First-principles data

r2SCAN+rVV10 predicts that an unsupported 8-cation-layer Hf0.5Zr0.5O2 (110) slab cleaved from the tetragonal P42/nmc phase (cations ordered in alternating Hf and Zr planes, 2 H2O added to each face of the 26 Å² surface cell, Miller indices for a 3.6 × 3.6 × 5.2 Å cell) (remark: not checked against measurements; it may have no barrier to the lower form; sensitive to the arrangement of H; only metastable; the k-mesh can miss a band edge) has an ionisation energy (mean of both faces) of 5.94 eV, an electron affinity (mean of both faces) of 1.12 eV and a calculated band gap (counting any surface states) of 4.82 eV. transition-state theory on optB88-vdW//r2SCAN+rVV10 gives the reaction C5H13O2Si* + H2O → C5H14O2Si + OH* at a full inhibitor layer of trimethoxy(propyl)silane (bound by Si(nPr)(OMe)3 → SiC5H13O2* + CH2O* + ½ H2; 2.0 per nm²) on bare Mo(110) (1.54 nm² cell, gas at 10 Pa) (remark: r2SCAN+rVV10 missed its lab check on layers' densities and losses; the saddle may be that of another motion) a Arrhenius activation energy of the reaction from the adsorbed state (250 °C) of 0.46 eV, a log10 of the rate constant of the reaction from the adsorbed state in s⁻¹ (250 °C) of 9.0 and a log10 of the reaction probability per collision (250 °C) of -3.7. r²SCAN predicts that Cu on Si's site in 4H-SiC (P63mc) (on the hexagonal site of Si, net spin 1 μB at charge -2 and 0 μB at charge -3) (remark: such values missed their lab check) has an emission width at 0 K (hole capture at charge -3) of 0.33 eV. PBEsol on HSE06 geometries predicts that Zn on Si's site next to interstitial Cu in diamond cubic Si (Fd-3m) (charge 0, spin 1/2, about Cs symmetry, nucleus: Cu with 1 Zn at 2.32 Å and 7 Si at 2.52 to 2.89 Å, part of the defect, 2.53 Å from the atom with the most spin) (remark: transition-metal guests' couplings missed their lab check; the orbital term is left out, and may be large) has an axial ⁶³Cu hyperfine coupling b (A∥ = a + 2b) of -16.9 MHz. rev-vdW-DF2 predicts that SiH(a) → H(a) + Si(a) on the Mo5Si3(110) surface terminated by Si (remark: this method missed its lab check) has an activation barrier from the adsorbed reactant of 0.35 eV. RPBE on rev-vdW-DF2 geometries gives isolated Ta atom on a suspended pristine 1H-TaS2 monolayer (remark: not checked against measurements) a barrier to pass through the sheet from where it lands of 2.70 eV. r2SCAN + Boltzmann transport with electron-phonon scattering predicts that B2 TiRu (Pm-3m) (remark: this method missed its lab check on Hall coefficients for a constant mean free path) has an ordinary weak-field Hall coefficient at 295 K (negative if electron-like) of 9.32 ×10⁻¹⁰ m³/C and a phonon-limited Hall mobility at 295 K of 180 cm²/(V s). TASK predicts that SrPt3Al2 (P6/mmm) (remark: not checked against measurements; the lattice has imaginary phonons at 295 K in one or more functionals) has a Fermi surface area summed over both spins of 20.8 Å⁻², a mean Fermi velocity of 11.3 ×10⁵ m/s and a density of states at the Fermi level of 0.234 states/(eV atom).